With HSE06+D3, we obtain for Al₄GeP₄S (P3m1) a theoretical band gap of 0.52 eV.
With r2SCAN, we obtain for Na₃Ti₄O₈ (0001) (R3̄m) a surface energy of 0.65 J/m².
Calculations on Sc₂IrAl (Fm3̄m) with r2SCAN yield a bulk modulus of 127 GPa.
Calculations on NiRhIn₂ (P4/mmm) with r²SCAN+rVV10, with independent particles yield a film's extinction coefficient k at 193 nm of 2.60, a film's refractive index n at 193 nm of 1.97 and a thickness for an optical density of 3 at 193 nm of 40 nm.
With r2SCAN, we obtain for Li3Ca2NbP4 (P-3m1) a density of 2.58 g/cm³, an energy above competing phases of 19 meV/atom and a cohesive energy of 3.94 eV/atom.
Calculations on Hg₅Se₄S (R3m) with r²SCAN+rVV10 yield a volume of 28.3 Å³ per atom.
Calculations on SrLa₂O₂(O₂)₂ (C2/m) with r2SCAN yield a shear modulus of 45 GPa and a Young's modulus of 119 GPa.
With r2SCAN, we obtain for BiSb3 (P2/m) a formation energy of 0.01 eV per atom.
With r2SCAN, we obtain for Sc₅GaGe₂ (Cmcm) a density of 4.47 g/cm³, an energy above competing phases of -5 meV/atom, a cohesive energy of 4.66 eV/atom and a states at Fermi level of 0.50 per eV per atom.
Calculations on Ag₃In₄AsS₆ (R3) with r2SCAN yield a magnetic moment of 0.00 μB per atom.
Calculations on MgBe₂P₂ (P3̄m1) (temperature: 300) with r2SCAN yield a lattice thermal conductivity along c at 300 K by the Boltzmann equation in r2SCAN of 11.04 W/(m K).
With PBEsol, with HSE06's band energies, we obtain for CaBiSbO₆ (P312) (carriers: electrons) an electron mobility from full matrix elements, along the best axis of 96 cm²/(V s), an electron mobility in the basal plane, where the crystal is tetragonal, trigonal or hexagonal of 96 cm²/(V s), an electron mobility along c, where the crystal is tetragonal, trigonal or hexagonal of 58 cm²/(V s), a weighted electron mobility, the mobility times the density-of-states mass to the power 3/2 of 25 cm²/(V s), a momentum relaxation time of electrons of 22 fs and a size of the Seebeck coefficient with 10¹⁸ electrons per cm³, by that model of 340 μV/K.
With r2SCAN, we obtain for LiMgAlO₃ (Imm2) a formation energy of -2.92 eV per atom.
Calculations on CaPt₂SnO₆ (111̄) (P2/m) with r2SCAN yield an ionization energy of 5.12 eV.
With r²SCAN+U, we obtain for Cu₂FeAlO₄ (P3̄m1) a largest atomic moment of 3.97 μB, a magnetisation of 0.00 T and a lead of parallel spins over the best other order of -3 meV per magnetic atom.
With r2SCAN, we obtain for Mg₃₀CdZnO₃₂ (001) (P4/mmm) a surface energy of 0.99 J/m².